Calculated properties

Crystal	Symmetry	Case	Method	Remark	Result
Ga2Pt9Ta	P4/mmm, No. 123	Si at the Ga position (SiGa), site fraction 1/8	r2SCAN+SOC	-	density of states within about 0.4 eV of the Fermi level 0.385 states/eV per atom
In2Ti9Zn	P4/mmm, No. 123	neutral In monovacancy (VIn), supercell of 24 atoms	DFT-PBEsol	-	density of states within about 0.4 eV of the Fermi level 1.385 states/eV per atom
Ba2O10Ru3	P-1, No. 2	neutral O monovacancy (VO) (site 2 of 4), supercell of 30 atoms	DFT-PBEsol	-	density of states within about 0.4 eV of the Fermi level 0.561 states/eV per atom
Sn3Ge2	C2	neutral Ge vacancy (site 2 of 4), 30-atom cell	hybrid DFT (HSE06)	-	density of states within about 0.4 eV of the Fermi level 0.201 states/eV per atom
AlCu5Ni6	Immm, No. 71	-	DFT-PBEsol	-	density of states within about 0.4 eV of the Fermi level 1.108 states/eV per atom
Ag2PdSn	P-6m2	-	hybrid DFT (HSE06)	-	density of states within about 0.4 eV of the Fermi level 0.364 states/eV per atom
BiSc4SeTe2	P2/m, No. 10	-	DFT (r2SCAN)	-	density of states within about 0.4 eV of the Fermi level 0.576 states/eV per atom
Mg3Si2	P4/mbm	As substituting for Si, 1 in 16	optPBE-vdW	-	density of states within about 0.4 eV of the Fermi level 0.311 states/eV per atom
HfPdRhSn	F-43m, No. 216	neutral Sn antisite on the Rh site (SnRh), supercell of 32 atoms	DFT-PBEsol	-	density of states within about 0.4 eV of the Fermi level 0.496 states/eV per atom
Ag7Au3Zn	P3, No. 143	Cu at the Au position (CuAu), site fraction 1/9	BEEF-vdW	doubtful	density of states within about 0.4 eV of the Fermi level 0.254 states/eV per atom
Co5CuAl6	Cmmm	Mn substituting for Co (site 3 of 3), 10% Mn	BEEF-vdW	-	density of states within about 0.4 eV of the Fermi level 0.517 states/eV per atom; spin polarisation near the Fermi level 10.80 %; largest spin moment on one atom 0.315 μB
NSc2	R-3m, No. 166	neutral N monovacancy (VN) (site 2 of 2), supercell of 24 atoms	hybrid DFT (HSE06)	-	density of states within about 0.4 eV of the Fermi level 0.663 states/eV per atom
FePd7	Fm-3m	Ru substituting for Fe, 1 in 4	DFT-PBEsol	doubtful	density of states within about 0.4 eV of the Fermi level 1.405 states/eV per atom; spin polarisation near the Fermi level -16.72 %; net spin moment of the cell 14.65 μB; largest spin moment on one atom 3.299 μB
Ba5Sr2Ca5	C2/m	-	EV93	-	density of states within about 0.4 eV of the Fermi level 1.490 states/eV per atom
NbS6Se2W3	P3m1, No. 156	-	optB88-vdW	-	density of states within about 0.4 eV of the Fermi level 0.206 states/eV per atom
BiIn9Sn2	P4/mmm, No. 123	neutral In monovacancy (VIn) (site 1 of 4), supercell of 24 atoms	DFT-PBEsol	-	density of states within about 0.4 eV of the Fermi level 0.535 states/eV per atom
Al9Mo2Pt	R3, No. 146	neutral Al antisite on the Mo site (AlMo) (next to 9 Al and 3 Pt), supercell of 48 atoms	DFT (LDA)	doubtful: the average over energy may be far from the value at the Fermi level itself, and can even change the other way	density of states within about 0.4 eV of the Fermi level 0.336 states/eV per atom
Fe5Hf	F-43m, No. 216	-	DFT (r2SCAN)	-	density of states within about 0.4 eV of the Fermi level 0.396 states/eV per atom; spin polarisation near the Fermi level -19.31 %; largest spin moment on one atom 3.038 μB
Cu4Ni4Sr3	I-42m, No. 121	Co at the Cu position (CoCu), site fraction 1/12	hybrid DFT (HSE06)	-	density of states within about 0.4 eV of the Fermi level 0.243 states/eV per atom; spin polarisation near the Fermi level -13.45 %; net spin moment of the cell 2.153 μB; largest spin moment on one atom 1.937 μB
Co5Pt3Ni6	P3m1	Zn substituting for Ni (site 1 of 6), 16.7% Zn	HSE12	doubtful: the cell isn't fully relaxed	density of states within about 0.4 eV of the Fermi level 0.296 states/eV per atom; spin polarisation near the Fermi level -16.50 %; net spin moment of the cell 15.31 μB; largest spin moment on one atom 2.374 μB
Ni17Si	Amm2, No. 38	close dopant pair	DFT-PBEsol	-	density of states within about 0.4 eV of the Fermi level 1.523 states/eV per atom; spin polarisation near the Fermi level -55.55 %; net spin moment of the cell 16.95 μB; largest spin moment on one atom 0.659 μB; interaction energy of the pair (negative for attraction) 0.223 eV
C3MoTi3	Cmcm, No. 63	Si at the C position (SiC) (site 2 of 2), site fraction 1/12	r2SCAN+SOC	-	density of states within about 0.4 eV of the Fermi level 0.355 states/eV per atom
PuIr2	Fd-3m	-	hybrid DFT (HSE06)	doubtful: the cells may be in different spin or electronic states, so their differences needn't come from the stated change	density of states within about 0.4 eV of the Fermi level 1.030 states/eV per atom; spin polarisation near the Fermi level 60.60 %; largest spin moment on one atom 4.746 μB
Mo7CrN8	P3m1	W substituting for Mo (site 3 of 3), 1 in 14	hybrid DFT (HSE06)	-	density of states within about 0.4 eV of the Fermi level 0.287 states/eV per atom
Br8Nb3	-	neutral Nb monovacancy (VNb) in a sheet, supercell of 33 atoms	MGGAC	doubtful: the average over energy may be far from the value at the Fermi level itself, and can even change the other way	density of states within about 0.4 eV of the Fermi level 0.256 states/eV per atom
Cu2P3Y2	P-1, No. 2	-	HISS	doubtful: the average over energy may be far from the value at the Fermi level itself, and can even change the other way	density of states within about 0.4 eV of the Fermi level 0.035 states/eV per atom
AlGaLa	P63/mmc, No. 194	In at the Al position (InAl), site fraction 1/8	rev-vdW-DF2	-	density of states within about 0.4 eV of the Fermi level 0.606 states/eV per atom
LaIrSb	P31m	neutral Sb-on-Ir antisite (next to 6 La and 3 Sb), 27-atom cell	DFT-PBEsol	-	density of states within about 0.4 eV of the Fermi level 0.578 states/eV per atom
LaCoO3	Pnma	Cl substituting for O (site 1 of 2), 8.33% Cl	optB86b-vdW	-	density of states within about 0.4 eV of the Fermi level 0.582 states/eV per atom; spin polarisation near the Fermi level -39.63 %; net spin moment of the cell 4.772 μB; largest spin moment on one atom 1.812 μB
InSr2	I4/mmm, No. 139	neutral In monovacancy (VIn), supercell of 27 atoms	mTASK	-	density of states within about 0.4 eV of the Fermi level 0.616 states/eV per atom
CoGe2Ir2PtSi6	Pm, No. 6	-	SOGGA	-	density of states within about 0.4 eV of the Fermi level 0.286 states/eV per atom; energy of mixing from CoIrGeSi3 and PtIrGeSi3 in the R3m structure 7.317 meV/atom
B2Rh5Sc2Si	P4/mbm, No. 127	-	hybrid DFT (HSE06)	-	density of states within about 0.4 eV of the Fermi level 0.177 states/eV per atom